gamma-Rh2Zn11 by r2SCAN → minimum rhodium–zinc bond distance d_min 2.58 angstrom, distance between nearest zinc atoms 2.59 angstrom
ZrAgAu6 in C2/m by r2SCAN → distance between nearest gold atoms 2.89 angstrom, minimum zirconium–gold bond distance d_min 2.91 angstrom, minimum silver–gold bond distance d_min 2.92 angstrom
K2MnSnF6 in R-3 by r²SCAN+U → minimum manganese–fluorine bond distance d_min 2.12 angstrom, minimum tin–fluorine bond distance d_min 2.37 angstrom, minimum potassium–fluorine bond distance d_min 2.66 angstrom
NaGa(SeO3)2 in Pnma by r2SCAN → minimum selenium–oxygen bond distance d_min 1.69 angstrom, minimum gallium–oxygen bond distance d_min 1.93 angstrom, minimum sodium–oxygen bond distance d_min 2.45 angstrom
CaSc2Au4Zn in R-3m by r2SCAN → minimum gold–zinc bond distance d_min 2.67 angstrom, minimum scandium–gold bond distance d_min 2.82 angstrom, minimum calcium–gold bond distance d_min 3.09 angstrom
TlTe in I4/mcm by r²SCAN+rVV10 → distance between nearest tellurium atoms 3.01 angstrom, minimum thallium–tellurium bond distance d_min 3.44 angstrom
SrPr2Se4 in I-42d by r²SCAN+rVV10 → minimum praseodymium–selenium bond distance d_min 3.00 angstrom, minimum strontium–selenium bond distance d_min 3.07 angstrom
Ca3PdZn in P21/m by r2SCAN → distance between nearest zinc atoms 2.45 angstrom, minimum calcium–palladium bond distance d_min 3.00 angstrom
Rb4NaI5 in R-3m by r²SCAN+rVV10 → minimum sodium–iodine bond distance d_min 3.33 angstrom, minimum rubidium–iodine bond distance d_min 3.62 angstrom
YFe2SiC in Cmcm by r2SCAN → minimum iron–carbon bond distance d_min 1.82 angstrom, minimum iron–silicon bond distance d_min 2.38 angstrom, minimum yttrium–carbon bond distance d_min 2.56 angstrom
SrPb2USe6 in R3 by r²SCAN+rVV10 → minimum uranium–selenium bond distance d_min 2.68 angstrom, minimum lead–selenium bond distance d_min 2.97 angstrom, minimum strontium–selenium bond distance d_min 3.02 angstrom
ZnC2O4·4H2O in P3121 by r²SCAN+rVV10 → minimum hydrogen–oxygen bond distance d_min 0.97 angstrom, minimum carbon–oxygen bond distance d_min 1.25 angstrom, minimum zinc–oxygen bond distance d_min 2.01 angstrom